Computed values

At the r²SCAN level, the (101̄3) surface plane of La₃Al₄Ge₆ (P3̄m1, no. 164) (Al termination above Al and LaGe₂) shows a mean tensile surface stress (τ11 + τ22)/2 of 0.5 N/m. According to r²SCAN, the (001) surface plane of CrTa₂O₆ (P4₂/mnm, no. 136) (half a plane of CrO₂ termination above TaO₂) has a mean tensile surface stress (τ11 + τ22)/2 of -1.6 N/m. At the r²SCAN level, the (20-1) surface of Zn2Sn2AsP3 (C2) (ending in half a plane of As over Sn) shows a surface energy of 0.9 J/m2. According to r²SCAN, C on O's site next to Ta on Hf's site in monoclinic HfO2 (P21/c) has a lowest energy found at a separation of 4.6 Å relative to the nearest-neighbor pair (charge state -1) of 0.91 eV and a lowest energy found at a separation of 4.92 Å relative to the nearest-neighbor pair (charge state -1) of 0.98 eV. At the r²SCAN level, the (110) surface of AgBiZrS4 (Imma) (ending in half a plane of Ag over S, from the bulk band edges) shows an ionization energy of 5.4 eV. At the HSE06 level, a Teᵢ center in ordered Hg₀.₅Cd₀.₅Te (P3m1, no. 156) shows a (+2/+1) thermodynamic transition level above the valence band edge of 0.14 eV, a (+2/+1) thermodynamic transition level below the conduction band edge of 0.48 eV, a (+1/0) thermodynamic transition level above the valence band edge of 0.33 eV and a (+1/0) thermodynamic transition level below the conduction band edge of 0.28 eV. At the r2SCAN with HSE06 band edges level, an Y_Zr center in Y₄Zr₃O₁₂ (P1̄, no. 2) (site 2i at 0.15 0.6 0.33) shows a number of unpaired electrons (q = +1) of 0.00, a number of unpaired electrons (q = 0) of 1 and a number of unpaired electrons (q = -1) of 0.00. At the r2SCAN with HSE06 band edges level, a La_Ca center in CaHfTi₂O₇ (P1̄, no. 2) (site 2i at 0.25 0.5 0.5, in the growth that favours it most) (remark: further charges may be stable) shows a defect formation energy with EF halfway between the VBM and CBM of -1.45 eV. At the r²SCAN level, the (110) surface plane of Gd₃ZnO (Pm3̄m, no. 221) (half a plane of Gd termination above GdZnO) shows a WF of 2.8 eV. According to HSE06, the (132) surface of Cd3SeS2 (Fdd2) (ending in Cd3SeS2 over Cd3SeS2, from the bulk band edges) has an electron affinity of 4.6 eV. According to r2SCAN+rVV10, the (001) surface of anti-Ruddlesden-Popper Ca4Sb2O (I4/mmm) (ending in Ca over Sb, from the bulk band edges) has an electron affinity of 2.8 eV. According to HSE06, the (111) surface plane of Ag₂CdSnSe₃S (Cm, no. 8) (Ag termination above Se, from the bulk band edges) has an electron affinity of 5.1 eV. At the r2SCAN with HSE06 band edges level, C on O's site in Y6WO12 (R-3) (site 18f at 0.04 0.18 0.89, in the growth that favours it most) (remark: further charges may be stable) shows a charge-state +4 formation energy (EF at the VB maximum) of -6.76 eV, a charge-state +3 formation energy (EF at the VB maximum) of -4.00 eV, a charge-state +2 formation energy (EF at the VB maximum) of -0.67 eV, a charge-state +1 formation energy (EF at the VB maximum) of 1.62 eV, a charge-state 0 formation energy (EF at the VB maximum) of 4.55 eV and a charge-state -1 formation energy (EF at the VB maximum) of 7.36 eV. At the HSE06 level, the (010) surface of LiBa3Ru2O9 (Cmcm) (ending in Ba over half a plane of Li2O2 and 4 O, from the bulk band edges) shows an electron affinity of 4.3 eV. At the r²SCAN level, the (101̄0) surface plane of zinc(II) oxide (P6₃mc, no. 186) (ZnO termination above Zn₂O₂) shows a surface energy of 1.2 J/m2. At the HSE06 level, Zn diffusing interstitially in orthorhombic yttrium trifluoride (q=0) (remark: this method missed its lab check) shows a migration barrier along [0 1 0] of 0.41 eV.